Calculated properties

compound	case	method	remark	Ir 4f7/2 core-electron binding energy (CEBE) from E_F on a scale anchored to one measured line [eV]	XPS chemical shift of Ir 4f7/2 from the substrate component [eV]	initial-state contribution to the substrate-referenced iridium 4f7/2 binding-energy shift [eV]	Ir 4f7/2 final-state shift vs. the substrate line [eV]
adsorbate-free Ir(111)	surface Ir atom (bonded to 9 Ir, and to N and Si of the adsorbate; level with the adsorbate-free surface's top heavy atom) beside reacted trisilylamine (split into H3NSi3 (on Ir) and 6 × H (on Ir)), coverage = 0.98/nm2	r²SCAN ΔSCF on r²SCAN+rVV10 geometries	its lab check passed, but had no case like this; other products may be lower	60.81	0.00	-0.12	0.12